N_O defect in amorphous InGaZnO4 with a low mass density of 5.24 g cm⁻³, on a fourfold-coordinated O site with Zn (2.02, 2.04 Å) and In (2.22, 2.23 Å) neighbors in the defect-free host / DD-PBE0 (remark: a learned potential made the glass; not checked against measurements, and a related check on crystals missed; a single hole may be bound too weakly; one site in one model; includes a lasting rearrangement of the glass) / effective U of the defect -0.26 eV